DFT results

| formula | symmetry | functional | calculated band gap [eV] |
|---|---|---|---|
| ordered BiSbS1.5Te1.25Se0.25 | Pm | HSE06@PBE | 0.93 |